VTi2Ca3N6 (P2_1/m) (nonmagnetic calculation) was studied in r2SCAN, where its mass per unit volume equals 3.72 g/cc, its cohesive energy Ec equals 5.61 eV per atom and its DOS(EF) equals 0.152 per eV per atom.
Al3O5H (C2) was studied in HSE06, where its computed energy band gap equals 8.01 eV.
Within diffusion Monte Carlo on cohesion (with LDA's fixed nodes), silicon pyrophosphate (R-3) is found to have an E_coh (DMC) of 5.63 eV per atom.
Within r2SCAN+rVV10, RuNb2MgSe6 (P2/m) is found to have an atomic volume of 19.8 Å3/atom.
Within r2SCAN, Sn2BaO5 (Pbam) is found to have an E_form of -2.18 eV per atom.
BiGaZr5 (C2/m) was studied in r2SCAN, where its total magnetic moment per atom equals 0.00 μ_B/atom.
Within HSE06, with r2SCAN's spin-orbit correction, Al2GaLiAs2Se2 (Pmc2_1) is found to have a computed band gap Eg in the photovoltaic cell of 2.24 eV.
Within r2SCAN+rVV10, ScBiSe3 (P2_1/m) is found to have an E_form of -1.19 eV per atom.
BiIrZr (F-43m) was studied in r2SCAN, where its shear elastic modulus equals 63 GPa and its elastic modulus (E) equals 165 GPa.
BaNi2Fe2N4 (Pm) was studied in r2SCAN, where its total magnetic moment per atom equals 0.06 μ_B/atom.
Within r2SCAN, V6Ti7N13 (R-3) is found to have a total magnetic moment per atom of 0.00 μ_B/atom.
IrMgKH6 (P3m1) was studied in HSE06, where its computed min. direct gap equals 5.02 eV and its computed band gap including spin-orbit coupling equals 4.70 eV.